Simulation summary

When CdZnCl4 (C2/m, #12) (+2.4% biaxial strain in the (100) plane) is calculated with PBE+D3(BJ), the elastic strain energy is 5.899 meV per atom and the average in-plane stress (σxx + σyy)/2 (tensile > 0) is 1.835 GPa.
We ran PBE on HgSiNP (P3m1, #156) (+1.5% uniaxial strain along [11-20]) and found that its elastic strain energy is 1.345 meV per atom and its σ (uniaxial, tension positive) is 1.675 GPa.
We ran MACE-MPA-0 (machine-learned potential) on Hf2TiCN2 (I4mm) (+0.5% biaxial strain in the (001) plane) and found that its elastic strain energy is 1.043 meV per atom and its average in-plane stress (σxx + σyy)/2 (tensile > 0) is 2.933 GPa.
When 3R-CuAlO2 (-0.8% biaxial strain in the (0001) plane) is calculated with WC, the elastic strain energy is 1.413 meV per atom and the average in-plane stress (σxx + σyy)/2 (tensile > 0) is -2.892 GPa.
When CdI2-type SnSe2 (-3% biaxial strain in the (0001) plane) is calculated with SevenNet-0+D3(BJ) (machine-learned potential), the elastic strain energy is 14.49 meV per atom and the average in-plane stress (σxx + σyy)/2 (tensile > 0) is -3.222 GPa.
We ran PET-MAD-S 1.6+D3(BJ) (machine-learned potential) on LuY2Ni3Sb3 (P3m1, #156) (+2% uniaxial strain along [11-20]) and found that its elastic strain energy is 3.450 meV per atom and its σ (uniaxial, tension positive) is 2.753 GPa.
We ran PET-OMAD-S (machine-learned potential) on PdTe2 (P-3m1) (-1% biaxial strain in the (0001) plane) and found that its elastic strain energy is 1.736 meV per atom and its average in-plane stress (σxx + σyy)/2 (tensile > 0) is -1.183 GPa.
We ran PET-MAD-S 1.6 (machine-learned potential) on SnSi7 (Pm) (-1.5% biaxial strain in the (001) plane, other dimensions held) and found that its elastic strain energy is 5.741 meV per atom and its average in-plane stress (σxx + σyy)/2 (tensile > 0) is -2.909 GPa.
When LuAu3Al7 (R-3c) (+1% uniaxial strain along [11-20]) is calculated with PET-OMat-S (machine-learned potential), the elastic strain energy is 0.741 meV per atom and the σ (uniaxial, tension positive) is 1.325 GPa.
When ScInN2 (C2/m, #12) (+0.75% shear strain between [001] and [010]) is calculated with SevenNet-0 (machine-learned potential), the elastic strain energy is 0.189 meV per atom and the shear stress is 0.657 GPa.
We ran PBE on Ga3Nb3N8 (Pm) (+1% biaxial strain in the (100) plane) and found that its elastic strain energy is 1.474 meV per atom and its average in-plane stress (σxx + σyy)/2 (tensile > 0) is 1.692 GPa.
We ran PET-MAD-S 1.6 (machine-learned potential) on Th3Al2 (P4/mbm, #127) (+1.5% biaxial strain in the (001) plane) and found that its elastic strain energy is 0.849 meV per atom and its average in-plane stress (σxx + σyy)/2 (tensile > 0) is 0.436 GPa.
When 4H-BaMnO3 (-1.5% biaxial strain in the (11-20) plane) is calculated with PET-OMat-S (machine-learned potential) (remark: not the ground state), the elastic strain energy is 4.807 meV per atom and the average in-plane stress (σxx + σyy)/2 (tensile > 0) is -3.955 GPa.
We ran PBE on HfTiO4 (Pnc2, #30) (-2.4% biaxial strain in the (001) plane) and found that its elastic strain energy is 14.26 meV per atom and its average in-plane stress (σxx + σyy)/2 (tensile > 0) is -7.936 GPa.
When L11 CoPt (R-3m) (-4.5% uniaxial strain along [0001]) is calculated with SevenNet-0 (machine-learned potential), the elastic strain energy is 20.88 meV per atom and the σ (uniaxial, tension positive) is -10.37 GPa.
We ran MACE-MPA-0 (machine-learned potential) on BaSrTi2O6 (R3m, #160) (-2.4% biaxial strain in the (0001) plane) and found that its elastic strain energy is 15.88 meV per atom and its average in-plane stress (σxx + σyy)/2 (tensile > 0) is -8.616 GPa.